Computed values

When a neutral platinum monovacancy (VPt) (10-fold site) in Ca₂Pt₆Si₃ (space group P31m) (33-atom simulation cell) is calculated with r²SCAN+SOC, the density of states within about 0.4 eV of the Fermi level is 0.380 states/eV per atom. When a neutral Se-on-S antisite (next to 1 Ta and 2 W) in TaW3S4Se4 (space group Imm2) (24-atom cell, from the pure elements) is calculated with rVV10, the defect formation energy is 0.7 eV. When Cd₃Zn₃S₂Te₂Se₂ (space group Pm) is calculated with HSE06, the calculated band gap is 1.3 eV. When a neutral niobium monovacancy (VNb) (site 2 of 2) in HfNb₂TiO₈ (space group Pm) (24-atom simulation cell) is calculated with r²SCAN+D3(BJ), the density of states within about 0.4 eV of the Fermi level is 0.597 states/eV per atom. We ran HSE06 on a sheet of TaMn₂S₆ (space group C2/m) (1-layer-thick film) (remark: doubtful) and found that its work function is 5.4 eV. When a tellurium substitutional on arsenic (TeAs) (site 1 of 2) in ordered LaAs₀.₈Sb₀.₂ (space group Immm) (substituted fraction x = 1/12) is calculated with BEEF-vdW, the substitution energy is -0.6 eV. We ran HSE06 on Sr₄Cu₄Sb₃As (space group I4mm) and found that its density of states within about 0.4 eV of the Fermi level is 0.049 states/eV per atom. When the (100) BaHAt surface (space group P4/nmm) (t_film = 7.1 Å) is calculated with HSEsol, the calculated smallest direct gap is 3.738 eV.